DFT results

At the HSE level, Lu on Hf's site next to interstitial Cu in monoclinic HfO2 [P21/c] (charge -1, spin 1/2, about C1 symmetry, nucleus: Cu with 4 O at 1.96 to 2.34 Å, 3 Hf at 2.59 to 2.74 Å and 1 Lu at 2.64 Å, part of the defect and with the most spin) (remark: not checked against measurements; this charge is never the stable one) shows a quadrupole coupling eQVzz/h of ⁶³Cu of -43.3 MHz and a field-gradient asymmetry η of 0.39.